Calculated properties

| Crystal | System | Functional | Remark | Result |
|---|---|---|---|---|
| SiHCl3* dissociation to SiHCl2* + Cl* on the Ni/Si termination of NiSi(111), Cl-precovered at 6.9 nm⁻² | slab area 1.16 × 10⁻¹⁴ cm² per cell | RPBE//rev-vdW-DF2 | the layer rearranges into a higher form than its reference, and a lower one may exist | ETS − E(separately adsorbed products) 1.50 eV; transition-state energy relative to the gas-phase reactant 3.06 eV |
| decomposition of surface-bound HCHO to surface-bound HCO and H on Ir(111) with 7.8 coadsorbed Cl atoms per nm² | slab area 1.03 × 10⁻¹⁴ cm² per cell | rev-vdW-DF2 | this method missed its lab check on clean surfaces' barriers; the layer rearranges into a higher form than its reference, and a lower one may exist; the search may have missed a lower arrangement of the layer | ETS − E(separately adsorbed products) 0.61 eV |
| reaction SiH4* + Cl* → SiH3* + HCl* on Si-terminated PtSi(011) (axes b < a < c) precovered with 6.3 Cl per nm² | slab area 1.58 × 10⁻¹⁴ cm² per cell | RPBE//rev-vdW-DF2 | the surface itself rearranges; only an estimate, as no saddle converged | ETS − E(separately adsorbed products) 1.51 eV |
| conversion of adsorbed Mo((CH3)3CN)2(N(CH3)2)2 into Mo((CH3)3CN)2(CH3NCH2)(N(CH3)2)* plus adsorbed H on Mo(110), CN precoverage 4.6 nm⁻² | slab area 1.75 × 10⁻¹⁴ cm² per cell | rev-vdW-DF2 | this method missed its lab check on clean surfaces' barriers; the layer rearranges into a higher form than its reference, and a lower one may exist; the surface itself rearranges | ETS − E(separately adsorbed products) 1.04 eV |